We ran r2SCAN+rVV10 on K₄BiH [#63] and found that its principal EFG component Vzz at the Bi site is -10.9 ×10²¹ V/m², its ηQ(Bi) is 0.13, its Bi quadrupolar coupling constant CQ (absolute value) is 111 MHz, its highest Bi NQR frequency is 18.6 MHz, its principal EFG component Vzz at the H site is -0.108 ×10²¹ V/m² and its ηQ(H) is 0.28.
When Cs₂Te₂ [#55] is calculated with r2SCAN+rVV10, the principal EFG component Vzz at the Cs site is 5.36 ×10²¹ V/m², the ηQ(Cs) is 0.62, the Cs quadrupolar coupling constant CQ (absolute value) is 0.445 MHz, the highest Cs NQR frequency is 0.091 MHz, the principal EFG component Vzz at the Te site is 83.9 ×10²¹ V/m² and the ηQ(Te) is 0.05.
We ran DFT-r2SCAN on SrMgAl2Ge2 [P-3m1] and found that its principal EFG component Vzz at the Sr site is -0.89 ×10²¹ V/m², its ηQ(Sr) is 0.00, its Sr quadrupolar coupling constant CQ (absolute value) is 6.55 MHz, its highest Sr NQR frequency is 1.09 MHz, its principal EFG component Vzz at the Mg site is 0.58 ×10²¹ V/m² and its ηQ(Mg) is 0.00.
When RbCaZnI₅ [#15] is calculated with r2SCAN+rVV10, the principal EFG component Vzz at the Rb site is 3.53 ×10²¹ V/m², the ηQ(Rb) is 0.25, the Rb quadrupolar coupling constant CQ (absolute value) is 11.4 MHz, the highest Rb NQR frequency is 5.75 MHz, the principal EFG component Vzz at the Ca site is -2.38 ×10²¹ V/m² and the ηQ(Ca) is 0.27.